Simulation summary

When a surface Ga atom (bonded to 5 O, and to Cl of the adsorbate; 1.8 Å below the adsorbate-free surface's top heavy atom) beside the adsorbed product of the step O-H* + AlCl3 → O-AlCl2* + HCl on hydroxylated β-Ga2O3(010) at a terminal OH coverage of 5.8 nm⁻² and a bridging OH coverage of 5.8 nm⁻² (adsorbed at an areal density of 0.73/nm²) is calculated with r2SCAN+rVV10 (remark: the product may have lower forms), the length of the shortest gallium–oxygen bond is 1.91 angstrom, the longest Ga-O bond distance is 2.08 angstrom and the substrate–adsorbate bond distance d(Ga–Cl) is 2.55 angstrom.
We ran r2SCAN+rVV10 on a surface Ga atom (bonded to 3 O, and to N of the adsorbate; 1.1 Å below the adsorbate-free surface's top heavy atom) beside the adsorbed product of the step Hf(NMe2)3* → Hf(NMe2)2* + NMe2* (earlier: Hf(NMe2)4 dissociates at its bond to NMe2) on clean a-InGaZnO4 slab (adsorbed at an areal density of 0.86/nm²) (remark: one small patch, and a learned potential made the glass; the product may have lower forms) and found that its length of the shortest gallium–oxygen bond is 1.82 angstrom, its longest Ga-O bond distance is 1.92 angstrom and its substrate–adsorbate bond distance d(Ga–N) is 1.85 angstrom.